When U2SrRb2S7 [I4/mmm, no. 139] is calculated with r2SCAN+rVV10, the magnetic moment is 0.00 μB per atom. When Ti4Ce3SrO12 [Pm, no. 6] is calculated with r2SCAN+U, the other spins edge below the valence band top is 3.48 eV and the other spins edge above the conduction band bottom is 0.61 eV. We ran r2SCAN on Ca10Ge6F [I-42m, no. 121] and found that its states at the Fermi level is 0.70 per eV per atom. When GaV6Sb [Pm-3, no. 200] is calculated with r2SCAN, the electrons per atom (filled shells, Sb 5s) is 1.4, the band centre from the Fermi level (filled shells, Sb 5s) is -10.99 eV, the electrons per atom (filled shells, Sb 5p) is 3.7 and the band centre from the Fermi level (filled shells, Sb 5p) is -4.48 eV. When In2Y5O2 [Imma, no. 74] is calculated with r2SCAN, the permittivity at 633 nm (ε1) is 1.0 and the permittivity at 633 nm (ε2) is 16. When Bi4AgRh3Sr2 [P-4m2, no. 115] is calculated with r2SCAN+rVV10, the electrons per atom (filled shells, Bi 6p) is 3.6 and the band centre from the Fermi level (filled shells, Bi 6p) is -3.18 eV. We ran r2SCAN on AlY5Ge5 [Cmcm, no. 63] and found that its resistivity times mean free path along worst axis is 32.4 ×10⁻¹⁶ Ω m². When Al2LaBaGe [Cmcm, no. 63] is calculated with r2SCAN, the colour CIELAB (L*) is 74, the colour CIELAB (a*) is -2, the colour CIELAB (b*) is 2 and the colour CIELAB (C*) is 3. We ran r2SCAN+rVV10 on SrCa3Pd2 [C2/m] and found that its shear modulus is 13.7 GPa, its Young's modulus is 35.3 GPa, its Poisson ratio is 0.29, its density is 3.68 g/cm³, its hydrostatic bulk modulus is 27.4 GPa and its universal anisotropy index is 0.60. When RhNiY4 [C2/c, no. 15] is calculated with r2SCAN, the absorption of a small sphere in water (400 to 700 nm) is 18 μm²/μm³ and the absorption of a small sphere in water (700 to 1350 nm) is 6.9 μm²/μm³. When PtAuBi4 [P21/c] is calculated with r2SCAN+rVV10, the electrons per atom (filled shells, Pt 5d) is 9.0, the band centre from the Fermi level (filled shells, Pt 5d) is -3.57 eV, the electrons per atom (filled shells, Au 5d) is 9.6, the band centre from the Fermi level (filled shells, Au 5d) is -5.11 eV, the electrons per atom (filled shells, Bi 6s) is 1.9 and the band centre from the Fermi level (filled shells, Bi 6s) is -11.04 eV. We ran r2SCAN on Hg2LiRbF8 [P-1, no. 2] and found that its hole mass (at 5° from [110]) is 5.5 m_e and its hole mass (at 23° from [1−10]) is 32 m_e. We ran r2SCAN+U on MoInO4 [P2_1/c, no. 14] and found that its electrons per atom (filled shells, In 5s) is 0.5, its band centre from the valence band top (filled shells, In 5s) is -6.04 eV, its electrons per atom (filled shells, In 5p) is 0.7, its band centre from the valence band top (filled shells, In 5p) is -4.61 eV, its electrons per atom (filled shells, Mo 4d) is 3.4 and its band centre from the valence band top (filled shells, Mo 4d) is -4.56 eV. We ran r2SCAN+rVV10 on AuCuBa2P2 [P-6m2, no. 187] and found that its electrons per atom (filled shells, P 3p) is 4.6 and its band centre from the Fermi level (filled shells, P 3p) is -2.97 eV. When BaSr2LaSe4 [P2/m] is calculated with r2SCAN+rVV10, the calculated band gap is 0.00 eV. When RbK2GdAs2O8 [P-3m1, no. 164] is calculated with r2SCAN, the field gradient Vzz (As) is -8.63 ×10²¹ V/m², the field gradient's asymmetry (As) is 0.00, the quadrupole coupling size (As) is 64.9 MHz and the highest NQR line (As) is 32.5 MHz. When CuV3P6O24 [R3, no. 146] is calculated with r2SCAN, the largest spin moment within a sphere is 1.13 μB. When InAgZr [P6_3/mmc, no. 194] is calculated with r2SCAN, the electrons per atom (filled shells, In 5p) is 2.6 and the band centre from the Fermi level (filled shells, In 5p) is -2.58 eV. We ran r2SCAN on Ni2Sc2Y [Cmc2_1, no. 36] and found that its formation energy is -0.30 eV per atom. We ran r2SCAN on Ni8Si2P [C2/m, no. 12] and found that its width of hyperbolic range is 0.00 eV and its mean interband ε2 from 800 to 2500 nm is 36. When Ga2Cu2PtNi2 [C2/m, no. 12] is calculated with r2SCAN, the absorption of a small sphere in water (400 to 700 nm) is 19 μm²/μm³ and the absorption of a small sphere in water (700 to 1350 nm) is 5.2 μm²/μm³. We ran r2SCAN shifted to the HSE06 gap on YPaN2Te [I4mm] and found that its refractive index at long wavelengths is 3.02, its electronic permittivity is 9.13, its refractive index at 589 nm is 3.51, its birefringence at long wavelengths is 0.258, its birefringence at 589 nm is 0.445 and its onset of direct absorption at 1 per μm is 2.20 eV. When ZnCo2Y5 [I4/mcm, no. 140] is calculated with r2SCAN, the magnetic moment is 0.00 μB per atom. When In2Pt3Rh [Pmc2_1, no. 26] is calculated with r2SCAN, the interband ε2 (3 eV) is 12 and the interband ε2 (5 eV) is 7.2.